At the r2SCAN+D3(BJ) level, Si2HCl5 (space group #14) (at a pressure of 0.5 GPa) shows a d_max from Cl to its first coordination shell of 2.046 Å and a volume strain εV of -5.590 %.
At the r2SCAN+D3(BJ) level, C18H18Cl2N2O2 (space group #2) (-2% (010) biaxial strain) shows a d_max from Cl to its first coordination shell of 1.742 Å and a strain along the (010) plane normal of 1.663 %.
At the r2SCAN+rVV10 level, Ge4Zn2O4Br3Cl (space group #1) (at a pressure of 8 GPa) shows a d_max from Cl to its first coordination shell of 2.425 Å and a volume strain εV of -14.17 %.
According to r2SCAN+D3(BJ), C6H16Al2Cl4N2 (space group #2) (at a pressure of 1 GPa) has a d_max from Cl to its first coordination shell of 2.111 Å and a volume strain εV of -6.829 %.
According to HSE06+D3, MnO3Cl (space group #36) has a d_max from Cl to its first coordination shell of 2.080 Å.
According to r2SCAN+D3(BJ), C4H8Cl2N8Zn (space group P21/c) (at 3 GPa) has a d_max from Cl to its first coordination shell of 2.491 Å and a volume strain εV of -12.78 %.
According to HSE06+D3, C4Cl4S3 (space group P-1) has a d_max from Cl to its first coordination shell of 2.036 Å.
At the rev-vdW-DF2 level, AsFCl2 (space group Cm) (at 2 GPa) shows a d_max from Cl to its first coordination shell of 2.254 Å and a volume strain εV of -13.81 %.
According to HSE06, BiSr2SbO4BrCl (space group #6) (at a pressure of 4 GPa) has a d_max from Cl to its first coordination shell of 3.048 Å and a volume strain εV of -8.472 %.
At the r2SCAN+D3(BJ) level, SnAg2Cl6 (space group #148) (-3% (0001) biaxial strain) (remark: doubtful) shows a d_max from Cl to its first coordination shell of 2.964 Å.
At the r2SCAN+rVV10 level, PtSCl2 (space group #2) (+1.2% (100) biaxial strain) shows a d_max from Cl to its first coordination shell of 2.389 Å and a strain along the (100) plane normal of -1.414 %.
At the HSE06+D3 level, C18H4Cl4N4S4 (space group #2) (at a pressure of 1 GPa) shows a d_max from Cl to its first coordination shell of 1.705 Å and a volume strain εV of -7.102 %.
According to r2SCAN+D3(BJ), C12H11Cl3CoN6 (space group #2) (at a pressure of 2 GPa) (remark: doubtful: two programs disagree under rVV10) has a d_max from Cl to its first coordination shell of 2.481 Å.
According to HSE06+D3, C2Cl4N3P (space group Cmcm) (-3% uniaxial strain along [001]) has a d_max from Cl to its first coordination shell of 1.962 Å and a mean transverse strain ε_trans of 0.263 %.
At the HSE06+D3 level, C6H2Ga2Cl2O4 (space group P-1) (+0.8% uniaxial strain along [100]) shows a d_max from Cl to its first coordination shell of 2.123 Å and a mean transverse strain ε_trans of 0.039 %.
At the rVV10 level, C18H12ClN3O3 (space group #2) (at a pressure of 2 GPa) shows a d_max from Cl to its first coordination shell of 1.760 Å and a volume strain εV of -9.411 %.